Simulation summary

| crystal | symmetry | system | theory | remark | result |
|---|---|---|---|---|---|
| arsenic dioxide | Im-3m, #229 | - | r²SCAN+D4 | - | reflectivity at 589 nm 54.69 %; real refractive index (589 nm) 1.360; 589 nm extinction coefficient 2.537; real refractive index (193 nm) 2.190; 193 nm extinction coefficient 0.714 |
| Hf2MnNi2 | Immm, #71 | - | r2SCAN meta-GGA | - | reflectivity at 589 nm 55.16 %; real refractive index (589 nm) 3.240; 589 nm extinction coefficient 3.305; real refractive index (193 nm) 1.325; 193 nm extinction coefficient 1.982 |
| CdIrSn2 | Cmcm, #63 | - | DFT (PBEsol) | - | reflectivity at 589 nm 54.36 %; real refractive index (589 nm) 3.583; 589 nm extinction coefficient 3.224; real refractive index (193 nm) 0.986; 193 nm extinction coefficient 2.368 |
| Hf2RhAu3 | P4mm, #99 | - | DFT-LDA | - | reflectivity at 589 nm 45.24 %; real refractive index (589 nm) 4.114; 589 nm extinction coefficient 1.974; real refractive index (193 nm) 1.490; 193 nm extinction coefficient 2.432 |
| Ga5Bi2AsSb2 | I-4m2, #119 | - | r2SCAN meta-GGA | - | reflectivity at 589 nm 42.07 %; real refractive index (589 nm) 3.706; 589 nm extinction coefficient 1.856; real refractive index (193 nm) 0.859; 193 nm extinction coefficient 2.266 |
| Nb6Cr2Sn | Imm2, #44 | +1.5% biaxial strain in the (001) plane | r2SCAN meta-GGA | - | reflectivity at 589 nm 60.01 %; real refractive index (589 nm) 3.563; 589 nm extinction coefficient 3.849; real refractive index (193 nm) 1.109; 193 nm extinction coefficient 2.809 |
| NaRuS3 | R-3, #148 | - | DFT (PBEsol) | doubtful: the cells may differ in a second way, such as a distortion that only some of them made, so their differences needn't come from the stated change | reflectivity at 589 nm 35.72 %; real refractive index (589 nm) 2.755; 589 nm extinction coefficient 1.745; real refractive index (193 nm) 1.770; 193 nm extinction coefficient 1.361 |
| AuCuPdSn | Ama2, #40 | - | r2SCAN meta-GGA | - | reflectivity at 589 nm 54.33 %; real refractive index (589 nm) 2.326; 589 nm extinction coefficient 3.051; 193 nm extinction coefficient 1.928 |
| A15 Cr3Ge | - | - | r2SCAN meta-GGA | - | reflectivity at 589 nm 67.21 %; real refractive index (589 nm) 4.354; real refractive index (193 nm) 1.665; 193 nm extinction coefficient 1.983 |
| CaZnCdSeO6 | R3, #146 | on the lattice of CaZnCdTeO6 | DFT (PBEsol) | - | reflectivity at 589 nm 18.68 %; real refractive index (589 nm) 2.505; 589 nm extinction coefficient 0.192; real refractive index (193 nm) 2.331; 193 nm extinction coefficient 0.854 |
| SrRu2Se6 | P-31m | - | r2SCAN meta-GGA | - | reflectivity at 589 nm 43.40 %; real refractive index (589 nm) 3.666; 589 nm extinction coefficient 2.034; real refractive index (193 nm) 1.617; 193 nm extinction coefficient 1.396 |
| Nb3W4Mo | P4/mmm, #123 | -3% uniaxial strain along [110] | DFT-LDA | - | reflectivity at 589 nm 56.65 %; 589 nm extinction coefficient 3.455; real refractive index (193 nm) 0.994; 193 nm extinction coefficient 2.886 |
| SrCu2S4 | I41/a, #88 | - | r2SCAN meta-GGA | - | reflectivity at 589 nm 49.54 %; real refractive index (589 nm) 1.843; 589 nm extinction coefficient 2.555; real refractive index (193 nm) 2.140; 193 nm extinction coefficient 1.317 |
| Ga3Al5N7Sb | P3m1, #156 | - | DFT (PBEsol) | - | reflectivity at 589 nm 13.98 %; real refractive index (589 nm) 1.419; 589 nm extinction coefficient 0.864; real refractive index (193 nm) 2.286; 193 nm extinction coefficient 1.253 |
| CdZnSe2 | Amm2 | - | r2SCAN meta-GGA | - | reflectivity at 589 nm 29.11 %; real refractive index (589 nm) 3.321; 589 nm extinction coefficient 0.264; real refractive index (193 nm) 2.134; 193 nm extinction coefficient 1.652 |
| Ti4FeRh | P4/mmm, #123 | - | DFT (PBEsol) | - | reflectivity at 589 nm 64.77 %; real refractive index (589 nm) 3.952; 589 nm extinction coefficient 4.511; real refractive index (193 nm) 0.815; 193 nm extinction coefficient 2.426 |